A neutral Rh vacancy in Rh3Sn2Y in P6mm (36 atoms/cell) was studied in r²SCAN, where its density of states within about 0.4 eV of the Fermi level equals 0.330 states/eV per atom.
Within HSE, Sc substituting for Ti in TiPd2Au4 in C2/m (1 in 4) is found to have a substitution energy of -1.15 eV.
the AlPtRuZn(110) surface in F-43m (17.0 Å thick) was studied in HSE (remark: doubtful), where its density of states within about 0.2 eV of the Fermi level equals 0.306 states/eV per atom.
The (10-11) surface of CaMg6Zn6 in P6/mmm (4.2 Å film) was studied in GGA-PBEsol, where its work function equals 3.65 eV.
Within r²SCAN, the Fe4Hf5Zn(101) surface in P4/mmm (12.2 Å thick) is found to have a mean distance to the nearest neighbour of 2.625 Å, a distance between the film's outermost nuclei of 11.24 Å and a shortest distance between two atoms of 2.455 Å.
Within HSE, the Co3Ir2Rh(11-20) surface in P3m1 (3.9 Å thick) (remark: doubtful) is found to have a work function of 4.51 eV.
Within HISS, CoFe4NiPd2 in I4/mmm is found to have a computed band gap of 0.00 eV.
Within r²SCAN, Al5W in P-1 is found to have a density of states within about 0.4 eV of the Fermi level of 0.247 states/eV per atom.
Within r²SCAN, the (101) surface of HfV2Ga4 in I4/mmm (12.0 Å film) is found to have a density of states within about 0.2 eV of the Fermi level of 0.573 states/eV per atom.
Within GGA-PBEsol, the LuZn2(110) surface in Imma (3.7 Å thick) (remark: doubtful) is found to have a density of states within about 0.2 eV of the Fermi level of 0.905 states/eV per atom.
Within r²SCAN, the (11-20) surface of La2CoCuO6 in R-3 (5.5 Å film) is found to have a magnetic moment of 0.22 μB/atom.
Within HSE03, a two-dimensional crystal of Cl2N2S3 in P21 (2-layer slab) is found to have a computed band gap of 2.25 eV.
Within GW (G₀W₀@r2SCAN), a neutral Zr-on-Sr antisite in Sr2Ag2ZrS5 in C2/m (30-atom cell) (remark: doubtful) is found to have a computed widest gap near the Fermi level of 0.914 eV.
Within r2SCAN+rVV10, a neutral Cr-on-Hf antisite defect in Cr3Hf2W in R-3m (24 atoms/cell) (remark: doubtful) is found to have a density of states within about 0.4 eV of the Fermi level of 0.671 states/eV per atom, a net spin moment of the cell of 0.007 μB and a largest spin moment on one atom of 2.947 μB.
The (100) surface of CoCu4Al5 in C2/m (15.0 Å film) was studied in MS0 (remark: doubtful: it includes the strain energy of another functional's geometry), where its surface energy equals 1.82 J/m2.
Within GGA-PBEsol, the Mo4Nb4W3(110) surface in C2/m (8.9 Å thick) is found to have a density of states within about 0.2 eV of the Fermi level of 0.783 states/eV per atom.